Relaxed structures from a DFT study of S substituting for Ir at the metastable form of the coincidence interface of IrAl(110) with O-terminated α-quartz SiO2(0001)

They can include metastable forms and reference structures, such as a clean host or a free molecule. Learned potentials proposed many of the starting structures, and made any amorphous part.

A slab (Al63Ir62O72SSi30), relaxed in r2SCAN with the first 38 atoms held:
228
Lattice="0 8.4671 0 -14.9678 0 0 0 0 36.99" pbc="T T F"
Si -12.256 1.557 15.006
Si -9.775 5.786 15.06
Si -14.774 5.717 15.226
Si -7.332 1.705 15.258
Si -2.222 1.683 15.301
Si -4.748 5.97 15.283
O -13.635 0.93 15.491
O -1.036 4.882 15.821
O -11.019 5.281 15.92
O -5.954 1.797 16.132
O -8.52 5.962 16.1
O -3.39 6.124 16.163
O -8.517 1.455 16.341
O -11.308 1.643 16.339
O -3.344 1.231 16.429
O -0.981 1.627 16.401
O -5.862 5.511 16.428
O -13.757 5.891 16.5
Al -14.227 0.885 17.113
Al -2.142 5.131 17.144
Al -4.931 0.855 17.307
Al -7.631 5.021 17.32
Al -10.831 0.613 17.726
Al -10.921 5.033 17.654
Al -1.972 0.691 17.846
Al -7.91 0.736 17.88
Al -13.835 4.81 17.919
Ir -12.252 2.88 18.032
Al -4.904 4.964 17.968
Ir -9.26 7.102 18.038
Ir -6.34 2.924 18.108
Ir -0.523 2.973 18.095
Ir -9.247 3.054 18.079
Ir -3.344 3.057 18.126
Ir -12.515 7.248 18.087
Ir -3.443 7.165 18.106
Ir -0.326 7.245 18.101
Ir -6.288 7.28 18.102
O -8.825 2.95 6.51
O -11.393 7.229 6.538
O -6.109 7.23 6.505
O -13.982 2.894 6.642
O -3.603 3.051 6.626
O -1.386 7.302 6.617
O -4.644 2.228 7.547
O -7.115 6.482 7.524
O -12.215 6.389 7.646
O -2.3 6.431 7.622
O -9.701 2.216 7.651
O -14.852 2.111 7.752
Si -8.729 3.463 8.041
Si -11.306 7.662 8.094
Si -6.169 7.696 8.051
Si -13.902 3.36 8.189
Si -3.754 3.426 8.191
Si -1.388 7.649 8.197
O -6.808 0.615 8.5
O -9.348 4.849 8.514
O -12.014 0.507 8.65
O -14.562 4.718 8.695
O -4.457 4.768 8.685
O -2.091 0.485 8.783
O -7.457 3.129 8.977
O -9.995 7.359 8.989
O -12.626 3.031 9.117
O -5.003 7.326 9.104
O -0.15 7.267 9.156
O -2.622 3.03 9.272
Si -6.963 1.738 9.64
Si -9.468 5.979 9.654
Si -12.073 1.657 9.775
Si -14.564 5.891 9.801
Si -4.51 5.943 9.782
Si -2.114 1.631 9.911
O -10.606 1.929 10.392
O -5.558 2.006 10.403
O -13.079 6.162 10.367
O -8.036 6.237 10.366
O -3.054 6.185 10.441
O -0.652 1.862 10.549
O -8.055 1.228 10.712
O -10.54 5.472 10.753
O -13.095 1.18 10.942
O -0.588 5.446 11.013
O -5.55 5.531 10.952
O -3.148 1.181 11.081
Si -9.486 1.392 11.43
Si -11.978 5.677 11.451
Si -7.045 5.705 11.532
Si -4.632 1.499 11.631
Si -2.056 5.718 11.627
Si -14.517 1.444 11.66
O -9.902 8.417 12.017
O -12.433 4.271 12.089
O -7.54 4.275 12.092
O -5.274 0.185 12.31
O -2.621 4.382 12.341
O -0.017 0.108 12.435
O -9.353 2.455 12.637
O -11.878 6.801 12.604
O -14.396 2.651 12.725
O -1.999 6.882 12.742
O -4.548 2.644 12.771
O -7.026 6.761 12.762
Si -10.858 7.892 13.215
Si -13.34 3.731 13.311
Si -8.476 3.652 13.254
Si -6.182 7.95 13.445
Si -3.588 3.737 13.457
Si -1.028 7.92 13.506
O -11.647 0.684 13.802
O -9.444 4.783 13.837
O -14.136 4.96 13.962
O -7.189 0.519 14.159
O -1.986 0.581 14.169
O -4.54 4.838 14.159
O -12.411 3.055 14.429
O -9.993 7.245 14.399
O -7.553 3.095 14.464
O -2.668 3.043 14.6
O -5.19 7.35 14.589
O -0.245 7.177 14.692
Ir -9.374 0.666 20.05
Al -13.834 2.765 19.977
Al -10.836 2.794 20.022
Al -10.863 7.017 19.959
Al -1.87 7.02 20.026
Ir -12.337 0.673 20.081
Ir -6.378 0.692 20.108
Ir -3.384 0.685 20.081
Ir -0.397 0.714 20.09
Al -7.861 2.805 20.063
Al -4.869 2.782 20.082
Al -1.896 2.815 20.114
Ir -12.358 4.905 20.051
Ir -9.378 4.921 20.079
Ir -6.383 4.918 20.092
Ir -3.369 4.937 20.132
Ir -0.372 4.908 20.077
Al -13.869 7.042 20.097
Al -7.86 7.013 20.054
Al -4.876 7.045 20.106
Al -13.844 0.691 22.136
Al -10.879 0.681 22.132
Al -7.87 0.682 22.142
Al -1.887 0.686 22.138
Al -13.863 4.906 22.125
Al -10.855 4.914 22.131
Al -7.889 4.918 22.147
Al -4.878 4.919 22.15
Al -4.872 0.685 22.163
Ir -12.355 2.801 22.173
Ir -9.371 2.781 22.181
Ir -6.375 2.8 22.205
Ir -3.385 2.798 22.209
Ir -0.375 2.789 22.196
Al -1.866 4.918 22.163
Ir -12.356 7.011 22.178
Ir -9.377 7.038 22.178
Ir -6.378 7.025 22.196
Ir -3.372 7.03 22.204
Ir -0.39 7.035 22.18
Ir -12.357 0.68 24.278
Ir -9.372 0.675 24.274
Ir -6.369 0.67 24.276
Ir -3.375 0.674 24.281
Ir -0.381 0.664 24.268
Al -13.851 2.788 24.297
Al -10.859 2.794 24.307
Al -7.873 2.794 24.287
Al -4.881 2.789 24.321
Al -1.876 2.784 24.299
Ir -12.367 4.898 24.273
Ir -9.372 4.911 24.27
Ir -6.368 4.912 24.278
Ir -3.376 4.902 24.287
Ir -0.382 4.901 24.284
Al -13.866 7.026 24.267
Al -10.868 7.028 24.278
Al -7.869 7.03 24.281
Al -4.871 7.029 24.294
Al -1.88 7.029 24.29
Ir -12.391 7.031 26.345
Al -13.866 0.682 26.429
Al -10.859 0.699 26.425
Al -7.859 0.677 26.377
Al -4.867 0.682 26.445
Al -1.852 0.674 26.446
Ir -12.362 2.803 26.395
Ir -9.33 2.811 26.395
Ir -6.387 2.793 26.379
Ir -3.373 2.754 26.382
Ir -0.39 2.753 26.372
Al -13.876 4.896 26.44
Al -10.9 4.906 26.402
Al -7.846 4.925 26.383
Al -4.851 4.909 26.414
Al -1.891 4.899 26.402
Ir -9.376 7.026 26.352
Ir -6.358 7.045 26.367
Ir -0.388 7.039 26.364
Ir -3.366 7.055 26.361
Ir -3.355 4.894 28.412
Ir -0.467 4.882 28.406
Ir -9.378 4.957 28.434
Ir -6.417 4.989 28.433
Al -10.897 7.065 28.411
Ir -9.324 0.639 28.466
Ir -6.366 0.617 28.491
Ir -3.357 0.676 28.517
Ir -0.294 0.736 28.533
Ir -12.342 0.781 28.457
Ir -12.331 4.882 28.52
Al -13.952 6.913 28.53
Al -10.781 2.792 28.595
Al -13.868 2.872 28.639
Al -4.958 2.881 28.561
Al -4.841 6.945 28.564
Al -1.913 7.012 28.625
Al -7.873 7.055 28.601
Al -1.888 2.781 28.69
Ir -7.85 2.755 28.84
Al -10.647 0.27 30.436
Al -4.869 0.665 30.362
Al -7.889 4.538 30.415
Ir -12.415 7.168 30.445
Al -10.74 5.393 30.465
S -14.458 8.239 30.556

A slab (Al63Ir63O72Si30), relaxed in r2SCAN with the first 38 atoms held:
228
Lattice="0 8.4671 0 -14.9678 0 0 0 0 36.99" pbc="T T F"
Si -12.256 1.557 15.006
Si -9.775 5.786 15.06
Si -14.774 5.717 15.226
Si -7.332 1.705 15.258
Si -2.222 1.683 15.301
Si -4.748 5.97 15.283
O -13.635 0.93 15.491
O -1.036 4.882 15.821
O -11.019 5.281 15.92
O -5.954 1.797 16.132
O -8.52 5.962 16.1
O -3.39 6.124 16.163
O -8.517 1.455 16.341
O -11.308 1.643 16.339
O -3.344 1.231 16.429
O -0.981 1.627 16.401
O -5.862 5.511 16.428
O -13.757 5.891 16.5
Al -14.227 0.885 17.113
Al -2.142 5.131 17.144
Al -4.931 0.855 17.307
Al -7.631 5.021 17.32
Al -10.831 0.613 17.726
Al -10.921 5.033 17.654
Al -1.972 0.691 17.846
Al -7.91 0.736 17.88
Al -13.835 4.81 17.919
Ir -12.252 2.88 18.032
Al -4.904 4.964 17.968
Ir -9.26 7.102 18.038
Ir -6.34 2.924 18.108
Ir -0.523 2.973 18.095
Ir -9.247 3.054 18.079
Ir -3.344 3.057 18.126
Ir -12.515 7.248 18.087
Ir -3.443 7.165 18.106
Ir -0.326 7.245 18.101
Ir -6.288 7.28 18.102
O -8.825 2.95 6.51
O -11.393 7.228 6.538
O -6.11 7.23 6.505
O -13.981 2.893 6.642
O -3.603 3.051 6.626
O -1.387 7.302 6.617
O -4.644 2.228 7.546
O -7.115 6.482 7.524
O -12.215 6.388 7.645
O -2.301 6.43 7.622
O -9.701 2.216 7.651
O -14.851 2.11 7.752
Si -8.729 3.463 8.04
Si -11.306 7.661 8.093
Si -6.169 7.696 8.051
Si -13.902 3.359 8.189
Si -3.754 3.426 8.191
Si -1.388 7.649 8.197
O -6.808 0.615 8.5
O -9.347 4.849 8.513
O -12.014 0.506 8.649
O -14.562 4.718 8.694
O -4.458 4.767 8.685
O -2.092 0.485 8.782
O -7.457 3.129 8.977
O -9.995 7.359 8.989
O -12.626 3.031 9.117
O -5.002 7.325 9.103
O -0.15 7.267 9.155
O -2.622 3.029 9.271
Si -6.963 1.738 9.64
Si -9.468 5.979 9.654
Si -12.073 1.657 9.775
Si -14.565 5.89 9.8
Si -4.51 5.943 9.781
Si -2.114 1.631 9.911
O -10.606 1.929 10.392
O -5.558 2.006 10.403
O -13.079 6.162 10.367
O -8.036 6.237 10.366
O -3.054 6.185 10.441
O -0.652 1.862 10.549
O -8.055 1.228 10.712
O -10.54 5.472 10.752
O -13.096 1.18 10.941
O -0.588 5.446 11.012
O -5.55 5.531 10.952
O -3.148 1.181 11.081
Si -9.486 1.392 11.43
Si -11.978 5.677 11.451
Si -7.045 5.705 11.532
Si -4.632 1.499 11.631
Si -2.056 5.717 11.627
Si -14.517 1.444 11.66
O -9.901 8.417 12.017
O -12.433 4.271 12.089
O -7.539 4.275 12.092
O -5.274 0.185 12.309
O -2.621 4.382 12.341
O -0.018 0.108 12.434
O -9.354 2.456 12.636
O -11.878 6.801 12.603
O -14.396 2.651 12.725
O -1.999 6.882 12.742
O -4.548 2.644 12.771
O -7.026 6.761 12.762
Si -10.858 7.892 13.215
Si -13.34 3.731 13.31
Si -8.476 3.652 13.254
Si -6.182 7.95 13.445
Si -3.588 3.737 13.457
Si -1.029 7.92 13.506
O -11.647 0.684 13.802
O -9.444 4.784 13.837
O -14.137 4.96 13.961
O -7.189 0.519 14.159
O -1.986 0.582 14.169
O -4.539 4.839 14.159
O -12.412 3.055 14.429
O -9.993 7.245 14.4
O -7.553 3.095 14.464
O -2.668 3.043 14.6
O -5.19 7.35 14.589
O -0.245 7.177 14.692
Ir -9.374 0.668 20.048
Al -13.836 2.768 19.977
Al -10.837 2.795 20.021
Al -10.865 7.019 19.957
Al -1.87 7.022 20.026
Ir -12.34 0.676 20.079
Ir -6.377 0.694 20.108
Ir -3.384 0.686 20.084
Ir -0.399 0.717 20.091
Al -7.861 2.806 20.063
Al -4.868 2.784 20.083
Al -1.896 2.817 20.116
Ir -12.36 4.906 20.051
Ir -9.378 4.922 20.077
Ir -6.381 4.918 20.093
Ir -3.37 4.938 20.134
Ir -0.375 4.912 20.078
Al -13.871 7.045 20.096
Al -7.857 7.013 20.051
Al -4.877 7.046 20.106
Al -13.847 0.696 22.139
Al -10.882 0.684 22.131
Al -7.869 0.685 22.141
Al -1.888 0.691 22.143
Al -13.866 4.908 22.128
Al -10.856 4.914 22.127
Al -7.889 4.917 22.143
Al -4.874 0.687 22.166
Ir -12.358 2.804 22.172
Ir -9.372 2.781 22.179
Ir -6.374 2.801 22.205
Ir -3.386 2.8 22.215
Ir -0.377 2.794 22.197
Al -4.876 4.921 22.155
Al -1.867 4.921 22.168
Ir -12.357 7.013 22.173
Ir -9.374 7.04 22.169
Ir -6.378 7.026 22.195
Ir -3.375 7.034 22.206
Ir -0.394 7.042 22.182
Al -10.849 7.028 24.25
Ir -12.359 0.682 24.276
Ir -9.373 0.677 24.271
Ir -6.371 0.67 24.278
Ir -3.379 0.679 24.292
Ir -0.386 0.683 24.28
Al -13.854 2.794 24.302
Al -10.863 2.793 24.306
Al -7.873 2.794 24.284
Al -4.884 2.793 24.325
Al -1.877 2.793 24.308
Ir -12.365 4.898 24.271
Ir -9.37 4.907 24.264
Ir -6.37 4.913 24.276
Ir -3.375 4.907 24.301
Ir -0.385 4.903 24.282
Al -13.871 7.03 24.251
Al -7.869 7.03 24.277
Al -4.873 7.031 24.297
Al -1.89 7.033 24.284
Ir -12.36 7.032 26.296
Ir -9.375 7.023 26.343
Ir -0.396 7.026 26.326
Al -13.89 0.702 26.442
Al -10.857 0.699 26.435
Al -7.871 0.674 26.382
Ir -12.362 2.79 26.397
Ir -9.332 2.808 26.39
Ir -6.394 2.794 26.378
Ir -3.377 2.767 26.392
Ir -0.398 2.799 26.396
Al -10.893 4.894 26.399
Al -7.849 4.926 26.383
Al -4.86 4.911 26.412
Ir -6.361 7.044 26.365
Ir -3.367 7.057 26.372
Al -4.877 0.686 26.452
Al -1.853 0.684 26.456
Al -13.879 4.889 26.452
Al -1.88 4.909 26.461
Al -13.788 7.01 28.311
Ir -3.405 4.904 28.43
Ir -9.37 4.955 28.435
Ir -6.417 4.983 28.436
Al -10.882 7.029 28.403
Ir -9.341 0.622 28.483
Ir -6.389 0.614 28.491
Ir -3.387 0.702 28.523
Ir -0.393 0.69 28.511
Ir -12.359 0.756 28.487
Ir -12.325 4.822 28.506
Ir -0.405 4.911 28.501
Al -10.761 2.774 28.597
Al -4.987 2.866 28.564
Al -7.875 7.047 28.605
Al -4.877 6.967 28.574
Al -1.976 7.018 28.64
Al -13.907 2.803 28.662
Al -1.861 2.806 28.658
Ir -7.867 2.747 28.848
Ir -0.088 7.078 30.239
Al -10.774 0.255 30.412
Al -4.906 0.671 30.376
Al -7.879 4.526 30.42
Ir -12.457 7.029 30.394
Al -10.768 5.339 30.464

A slab (Al63Ir62O72SSi30), relaxed in r2SCAN with the first 38 atoms held:
228
Lattice="0 8.4671 0 -14.9678 0 0 0 0 36.99" pbc="T T F"
Si -12.256 1.557 15.006
Si -9.775 5.786 15.06
Si -14.774 5.717 15.226
Si -7.332 1.705 15.258
Si -2.222 1.683 15.301
Si -4.748 5.97 15.283
O -13.635 0.93 15.491
O -1.036 4.882 15.821
O -11.019 5.281 15.92
O -5.954 1.797 16.132
O -8.52 5.962 16.1
O -3.39 6.124 16.163
O -8.517 1.455 16.341
O -11.308 1.643 16.339
O -3.344 1.231 16.429
O -0.981 1.627 16.401
O -5.862 5.511 16.428
O -13.757 5.891 16.5
Al -14.227 0.885 17.113
Al -2.142 5.131 17.144
Al -4.931 0.855 17.307
Al -7.631 5.021 17.32
Al -10.831 0.613 17.726
Al -10.921 5.033 17.654
Al -1.972 0.691 17.846
Al -7.91 0.736 17.88
Al -13.835 4.81 17.919
Ir -12.252 2.88 18.032
Al -4.904 4.964 17.968
Ir -9.26 7.102 18.038
Ir -6.34 2.924 18.108
Ir -0.523 2.973 18.095
Ir -9.247 3.054 18.079
Ir -3.344 3.057 18.126
Ir -12.515 7.248 18.087
Ir -3.443 7.165 18.106
Ir -0.326 7.245 18.101
Ir -6.288 7.28 18.102
O -8.824 2.952 6.511
O -11.392 7.231 6.538
O -6.111 7.228 6.508
O -13.98 2.894 6.643
O -3.605 3.048 6.628
O -1.385 7.301 6.619
O -7.116 6.48 7.528
O -9.701 2.216 7.65
O -4.645 2.226 7.551
O -12.215 6.39 7.645
O -2.3 6.43 7.624
O -14.85 2.111 7.753
Si -8.729 3.462 8.042
Si -11.305 7.662 8.094
Si -6.17 7.694 8.054
Si -13.901 3.36 8.19
Si -3.754 3.426 8.193
Si -1.388 7.649 8.198
O -6.81 0.613 8.502
O -9.349 4.847 8.516
O -12.012 0.507 8.652
O -14.56 4.72 8.694
O -4.457 4.768 8.685
O -2.09 0.487 8.782
O -7.458 3.128 8.978
O -9.995 7.358 8.99
O -12.625 3.032 9.118
O -5.003 7.325 9.105
O -0.151 7.268 9.158
O -2.622 3.03 9.274
Si -6.963 1.737 9.642
Si -9.468 5.978 9.655
Si -12.072 1.658 9.777
Si -14.564 5.891 9.802
Si -4.51 5.942 9.783
Si -2.113 1.631 9.912
O -10.605 1.931 10.393
O -5.558 2.005 10.404
O -13.079 6.164 10.368
O -8.035 6.237 10.367
O -3.054 6.185 10.443
O -0.651 1.862 10.55
O -8.054 1.228 10.715
O -10.54 5.473 10.755
O -13.095 1.181 10.943
O -0.588 5.445 11.013
O -5.55 5.53 10.953
O -3.147 1.18 11.082
Si -9.486 1.392 11.431
Si -11.978 5.677 11.453
Si -7.045 5.704 11.533
Si -4.632 1.498 11.632
Si -2.056 5.716 11.628
Si -14.517 1.444 11.661
O -9.904 8.416 12.016
O -12.436 4.27 12.087
O -7.541 4.274 12.091
O -5.275 0.183 12.309
O -2.622 4.38 12.34
O -0.018 0.106 12.433
O -9.354 2.453 12.64
O -11.879 6.799 12.607
O -14.397 2.649 12.728
O -1.999 6.88 12.744
O -4.548 2.642 12.773
O -7.026 6.759 12.764
Si -10.858 7.891 13.215
Si -13.341 3.73 13.311
Si -8.477 3.651 13.255
Si -6.182 7.949 13.445
Si -3.588 3.736 13.457
Si -1.028 7.92 13.506
O -11.647 0.683 13.803
O -9.444 4.783 13.837
O -14.137 4.96 13.962
O -7.189 0.519 14.159
O -1.986 0.582 14.168
O -4.54 4.839 14.159
O -12.411 3.055 14.429
O -9.992 7.246 14.399
O -7.552 3.095 14.465
O -2.668 3.043 14.601
O -5.19 7.351 14.59
O -0.244 7.178 14.693
Ir -9.372 0.67 20.046
Al -13.834 2.768 19.976
Al -10.835 2.794 20.022
Ir -12.358 4.906 20.047
Al -10.861 7.019 19.959
Al -1.871 7.023 20.029
Ir -12.335 0.677 20.074
Ir -6.379 0.693 20.107
Ir -3.387 0.684 20.083
Ir -0.398 0.717 20.09
Al -7.859 2.806 20.065
Al -4.871 2.784 20.084
Al -1.9 2.817 20.116
Ir -9.376 4.919 20.073
Ir -6.382 4.918 20.091
Ir -3.371 4.94 20.134
Ir -0.376 4.911 20.078
Al -13.87 7.044 20.098
Al -7.861 7.013 20.055
Al -4.878 7.046 20.111
Al -13.84 0.693 22.126
Al -10.871 0.68 22.13
Al -7.876 0.679 22.142
Al -1.892 0.691 22.135
Al -13.858 4.913 22.122
Al -10.848 4.916 22.123
Al -7.889 4.918 22.145
Al -4.881 0.686 22.166
Ir -12.354 2.803 22.167
Ir -9.367 2.779 22.181
Ir -6.377 2.797 22.209
Ir -3.391 2.801 22.213
Ir -0.376 2.795 22.196
Al -4.885 4.921 22.155
Al -1.871 4.923 22.165
Ir -12.349 7.016 22.168
Ir -9.378 7.034 22.173
Ir -6.383 7.023 22.196
Ir -3.372 7.034 22.213
Ir -0.391 7.044 22.185
Ir -12.356 0.677 24.255
Ir -9.368 0.662 24.276
Ir -6.388 0.661 24.275
Ir -3.379 0.679 24.282
Ir -0.379 0.675 24.264
Al -13.854 2.8 24.295
Al -10.853 2.789 24.298
Al -7.869 2.788 24.303
Al -4.887 2.794 24.341
Al -1.879 2.799 24.296
Ir -12.345 4.906 24.251
Ir -9.367 4.906 24.266
Ir -6.386 4.911 24.278
Ir -3.388 4.908 24.285
Ir -0.378 4.916 24.266
Al -13.845 7.029 24.265
Al -10.863 7.03 24.294
Al -7.891 7.028 24.297
Al -4.882 7.028 24.296
Al -1.874 7.03 24.318
Al -13.859 0.698 26.375
Al -10.881 0.677 26.416
Al -4.903 0.685 26.386
Al -1.845 0.675 26.371
Ir -12.354 2.789 26.355
Ir -9.368 2.781 26.36
Ir -6.368 2.792 26.381
Ir -3.35 2.795 26.411
Ir -0.403 2.82 26.39
Al -13.814 4.906 26.366
Al -10.844 4.913 26.415
Al -7.882 4.881 26.426
Al -4.908 4.915 26.42
Al -1.902 4.932 26.385
Ir -12.373 7.043 26.356
Ir -9.377 7.024 26.381
Ir -6.392 7.027 26.367
Ir -3.398 7.047 26.369
Ir -0.335 7.021 26.38
Al -7.864 0.719 26.467
Ir -3.366 0.628 28.402
Ir -0.399 0.672 28.433
Ir -12.39 4.829 28.428
Ir -3.369 5.032 28.442
Ir -0.354 4.954 28.396
Ir -9.456 0.653 28.457
Ir -6.258 0.682 28.483
Ir -12.395 0.826 28.481
Al -10.778 2.903 28.531
Al -4.864 2.913 28.535
Ir -9.297 4.981 28.484
Ir -6.469 4.972 28.48
Al -1.815 7.054 28.549
Al -13.938 2.796 28.611
Al -10.965 6.977 28.555
Al -4.943 6.991 28.566
Al -7.861 7.185 28.595
Ir -1.897 2.819 28.829
Ir -13.782 7.124 28.81
S -7.875 3.641 29.926
Al -10.908 0.745 30.353
Al -4.799 0.704 30.439
Al -1.938 1.018 30.41
Al -1.874 4.636 30.368
Al -13.807 5.372 30.404
Al -7.901 5.701 30.76

A slab (Al63Ir62O72SSi30), relaxed in r2SCAN with the first 38 atoms held:
228
Lattice="0 8.4671 0 -14.9678 0 0 0 0 36.99" pbc="T T F"
Si -12.256 1.557 15.006
Si -9.775 5.786 15.06
Si -14.774 5.717 15.226
Si -7.332 1.705 15.258
Si -2.222 1.683 15.301
Si -4.748 5.97 15.283
O -13.635 0.93 15.491
O -1.036 4.882 15.821
O -11.019 5.281 15.92
O -5.954 1.797 16.132
O -8.52 5.962 16.1
O -3.39 6.124 16.163
O -8.517 1.455 16.341
O -11.308 1.643 16.339
O -3.344 1.231 16.429
O -0.981 1.627 16.401
O -5.862 5.511 16.428
O -13.757 5.891 16.5
Al -14.227 0.885 17.113
Al -2.142 5.131 17.144
Al -4.931 0.855 17.307
Al -7.631 5.021 17.32
Al -10.831 0.613 17.726
Al -10.921 5.033 17.654
Al -1.972 0.691 17.846
Al -7.91 0.736 17.88
Al -13.835 4.81 17.919
Ir -12.252 2.88 18.032
Al -4.904 4.964 17.968
Ir -9.26 7.102 18.038
Ir -6.34 2.924 18.108
Ir -0.523 2.973 18.095
Ir -9.247 3.054 18.079
Ir -3.344 3.057 18.126
Ir -12.515 7.248 18.087
Ir -3.443 7.165 18.106
Ir -0.326 7.245 18.101
Ir -6.288 7.28 18.102
O -8.826 2.95 6.511
O -11.395 7.229 6.539
O -6.11 7.231 6.506
O -13.983 2.895 6.643
O -3.605 3.051 6.627
O -1.387 7.304 6.618
O -4.646 2.229 7.548
O -7.116 6.483 7.525
O -12.216 6.389 7.647
O -2.302 6.432 7.622
O -9.702 2.217 7.652
O -14.853 2.111 7.753
Si -8.73 3.463 8.041
Si -11.307 7.662 8.095
Si -6.17 7.697 8.052
Si -13.904 3.36 8.19
Si -3.755 3.427 8.192
Si -1.389 7.649 8.198
O -6.809 0.616 8.502
O -9.348 4.849 8.514
O -12.015 0.507 8.651
O -14.563 4.719 8.696
O -4.458 4.769 8.686
O -2.093 0.486 8.784
O -7.458 3.13 8.978
O -9.997 7.359 8.99
O -12.628 3.031 9.118
O -5.004 7.326 9.104
O -0.152 7.267 9.157
O -2.623 3.03 9.273
Si -6.964 1.739 9.642
Si -9.469 5.979 9.655
Si -12.075 1.657 9.776
Si -14.566 5.891 9.802
Si -4.511 5.943 9.783
Si -2.115 1.632 9.912
O -10.607 1.929 10.393
O -5.559 2.006 10.405
O -13.081 6.163 10.368
O -8.037 6.238 10.368
O -3.055 6.186 10.443
O -0.653 1.863 10.55
O -8.056 1.228 10.713
O -10.541 5.471 10.753
O -13.097 1.18 10.943
O -0.59 5.447 11.014
O -5.551 5.531 10.953
O -3.149 1.182 11.083
Si -9.487 1.392 11.431
Si -11.979 5.676 11.452
Si -7.046 5.705 11.533
Si -4.633 1.498 11.633
Si -2.058 5.717 11.628
Si -14.518 1.444 11.661
O -9.903 8.416 12.017
O -12.436 4.27 12.088
O -7.541 4.274 12.091
O -5.276 0.183 12.308
O -2.624 4.38 12.339
O -0.021 0.106 12.432
O -9.355 2.454 12.639
O -11.879 6.799 12.606
O -14.397 2.649 12.728
O -2.001 6.879 12.745
O -4.55 2.641 12.774
O -7.027 6.759 12.764
Si -10.858 7.891 13.215
Si -13.341 3.73 13.311
Si -8.477 3.651 13.254
Si -6.183 7.949 13.445
Si -3.589 3.736 13.457
Si -1.03 7.919 13.507
O -11.648 0.683 13.802
O -9.444 4.783 13.837
O -14.137 4.96 13.962
O -7.189 0.519 14.159
O -1.987 0.581 14.169
O -4.54 4.838 14.159
O -12.411 3.055 14.429
O -9.993 7.245 14.4
O -7.553 3.095 14.464
O -2.668 3.043 14.6
O -5.19 7.35 14.589
O -0.244 7.177 14.692
Ir -9.373 0.674 20.045
Al -13.833 2.771 19.976
Al -10.836 2.798 20.022
Ir -12.358 4.909 20.047
Al -10.862 7.023 19.958
Al -1.869 7.025 20.028
Ir -12.336 0.679 20.076
Ir -6.379 0.696 20.106
Ir -3.385 0.686 20.082
Ir -0.396 0.719 20.091
Al -7.861 2.81 20.063
Al -4.87 2.786 20.082
Al -1.896 2.819 20.115
Ir -9.377 4.925 20.076
Ir -6.382 4.922 20.091
Ir -3.369 4.942 20.133
Ir -0.374 4.913 20.079
Al -13.869 7.047 20.099
Al -7.861 7.017 20.054
Al -4.877 7.049 20.109
Al -13.838 0.696 22.13
Al -10.872 0.687 22.127
Al -7.876 0.687 22.138
Al -1.889 0.693 22.134
Al -13.856 4.916 22.124
Al -10.849 4.922 22.124
Al -7.891 4.925 22.146
Al -4.88 0.69 22.162
Ir -12.356 2.809 22.169
Ir -9.368 2.79 22.18
Ir -6.379 2.805 22.204
Ir -3.387 2.804 22.208
Ir -0.373 2.796 22.199
Al -4.883 4.925 22.15
Al -1.867 4.926 22.164
Ir -12.347 7.019 22.172
Ir -9.378 7.046 22.176
Ir -6.383 7.03 22.196
Ir -3.371 7.036 22.211
Ir -0.389 7.046 22.187
Ir -12.349 0.682 24.257
Ir -9.371 0.686 24.273
Ir -6.387 0.678 24.266
Ir -3.379 0.679 24.279
Ir -0.38 0.676 24.268
Al -13.849 2.8 24.305
Al -10.861 2.797 24.289
Al -7.879 2.796 24.304
Al -4.873 2.796 24.314
Al -1.875 2.799 24.295
Ir -12.343 4.909 24.258
Ir -9.369 4.919 24.28
Ir -6.382 4.914 24.281
Ir -3.385 4.911 24.281
Ir -0.375 4.917 24.271
Al -13.842 7.031 24.268
Al -10.863 7.038 24.303
Al -7.89 7.039 24.289
Al -4.882 7.034 24.291
Al -1.871 7.031 24.317
Al -13.865 0.699 26.36
Al -10.844 0.691 26.439
Al -4.915 0.686 26.392
Al -1.858 0.674 26.377
Ir -12.334 2.79 26.36
Ir -9.363 2.78 26.397
Ir -6.375 2.773 26.367
Ir -3.363 2.789 26.401
Ir -0.405 2.816 26.393
Al -13.806 4.905 26.371
Al -10.841 4.924 26.413
Al -7.874 4.921 26.405
Al -4.903 4.916 26.404
Al -1.901 4.929 26.382
Ir -12.37 7.049 26.362
Ir -3.4 7.046 26.363
Ir -0.334 7.02 26.386
Ir -9.364 7.074 26.389
Ir -6.391 7.06 26.356
Al -7.876 0.689 26.455
Ir -3.409 0.612 28.409
Ir -0.405 0.663 28.424
Ir -12.37 0.786 28.427
Ir -12.371 4.82 28.435
Ir -9.33 4.919 28.406
Ir -6.409 4.917 28.402
Ir -0.351 4.925 28.393
Ir -3.364 5.023 28.431
Ir -9.371 0.597 28.544
Ir -6.319 0.696 28.528
Al -1.817 7.039 28.545
Al -13.911 2.77 28.595
Al -7.835 2.799 28.63
Al -4.811 2.894 28.563
Al -10.96 6.945 28.564
Al -4.94 6.962 28.568
Al -7.844 7.023 28.676
Ir -1.919 2.798 28.836
Al -10.834 2.87 28.76
Ir -13.811 7.092 28.815
Al -1.975 0.995 30.415
Al -1.865 4.62 30.368
Al -13.823 5.331 30.4
Al -11.239 0.596 30.47
Al -4.821 0.649 30.469
S -9.558 2.008 30.682
